Simulation summary

At the DFT (PBEsol) level, TiNbMoAl [P4mm] (+3.6% shear strain between [001] and [110]) shows a lowest optical phonon at the zone centre (negative if imaginary) of 155.8 cm⁻¹.
At the DFT (r2SCAN) level, BeCd2Zn2S5 [Imm2] shows a lowest optical phonon at the zone centre (negative if imaginary) of 44.31 cm⁻¹, a mean electronic relative permittivity of 5.422 and a long-wavelength refractive index (mean over directions) of 2.329.
According to PET-OMat-S (machine-learned potential), Pd2LiCd5 [Cmmm] has a lowest optical phonon at the zone centre (negative if imaginary) of 45.61 cm⁻¹.
At the DFT (PBEsol) level, CuSn5 [Cmmm] (fixed AgSn5 cell) shows a lowest optical phonon at the zone centre (negative if imaginary) of -62.65 cm⁻¹.
At the DFT (r2SCAN) level, Ga5P3Sb2 [R3m] (ε_biax = +3% in the (11-20) plane) shows a lowest optical phonon at the zone centre (negative if imaginary) of 41.64 cm⁻¹.
At the hybrid DFT (HSE06) level, Hg2SnGeP4 [I-4] shows a lowest optical phonon at the zone centre (negative if imaginary) of 41.55 cm⁻¹.
According to DFT (PBEsol), SrGaTaO5 [C2/c] has a lowest optical phonon at the zone centre (negative if imaginary) of 63.93 cm⁻¹, a mean electronic relative permittivity of 4.212 and a long-wavelength refractive index (mean over directions) of 2.052.
According to Stillinger-Weber (force field), Hg3ZnTe4 [Amm2] (at 2 GPa) has a lowest optical phonon at the zone centre (negative if imaginary) of 38.59 cm⁻¹.
At the GFN1-xTB (tight binding) level, Si2CN4 [Aea2] (+2.4% [100] uniaxial strain) shows a lowest optical phonon at the zone centre (negative if imaginary) of 126.7 cm⁻¹.
At the DFT (PBEsol) level, LaMn2Si2 [I4/mmm] shows a lowest optical phonon at the zone centre (negative if imaginary) of 153.0 cm⁻¹.
According to DFT (PBEsol), BaSrAgBi [F-43m] (ε_biax = +4.5% in the (111) plane) has a lowest optical phonon at the zone centre (negative if imaginary) of 35.47 cm⁻¹.
According to PBEsol+D3, zinc-blende BAs (-1.5% [001] uniaxial strain) has a lowest optical phonon at the zone centre (negative if imaginary) of 706.5 cm⁻¹.
At the DFT (PBEsol) level, FeGa2Te4 [P-42m] (-2.4% uniaxial strain along [001]) (remark: not the ground state) shows a lowest optical phonon at the zone centre (negative if imaginary) of 51.08 cm⁻¹.
At the DFT (r2SCAN) level, Rh2CoAl3 [P4/mmm] shows a lowest optical phonon at the zone centre (negative if imaginary) of 127.5 cm⁻¹.
At the vdW-DF3-opt2 level, Cu2ZnGeTe4 [I-4] shows a lowest optical phonon at the zone centre (negative if imaginary) of 49.41 cm⁻¹.
At the DFT (r2SCAN) level, Mn2CoSn [F-43m] (ε_biax = +2% in the (111) plane) shows a lowest optical phonon at the zone centre (negative if imaginary) of 120.2 cm⁻¹.
At the PET-MAD-S 1.6 (machine-learned potential) level, LuPd [Cmcm] shows a lowest optical phonon at the zone centre (negative if imaginary) of 85.12 cm⁻¹.
At the r²SCAN+D3(BJ) level, TiSn3S3Se5 [P3m1] (+0.8% [1-100] uniaxial strain) (remark: doubtful) shows a lowest optical phonon at the zone centre (negative if imaginary) of 15.49 cm⁻¹.
At the PET-OMat-S+D3(BJ) (machine-learned potential) level, InS [P63/mmc] shows a lowest optical phonon at the zone centre (negative if imaginary) of 24.88 cm⁻¹.
At the optPBE-vdW level, ZrSSe [P2_1/m] (ε_biax = +1.5% in the (100) plane) shows a lowest optical phonon at the zone centre (negative if imaginary) of 59.69 cm⁻¹.
According to DFT (r2SCAN), Pb4GeSe3Te2 [R3m] has a lowest optical phonon at the zone centre (negative if imaginary) of -86.26 cm⁻¹.
At the r²SCAN+D3(BJ)-ATM level, Ag2SeI4 [I4/m] shows a lowest optical phonon at the zone centre (negative if imaginary) of 33.24 cm⁻¹, a mean electronic relative permittivity of 6.746 and a long-wavelength refractive index (mean over directions) of 2.597.
At the PET-OMat-S (machine-learned potential) level, Hf5Si [R32] (fixed Ti5Si cell) shows a lowest optical phonon at the zone centre (negative if imaginary) of 82.56 cm⁻¹.
According to PET-MAD-S 1.6 (machine-learned potential), SrMgAl4 [P6/mmm] (+2% [11-20] uniaxial strain) has a lowest optical phonon at the zone centre (negative if imaginary) of 103.2 cm⁻¹.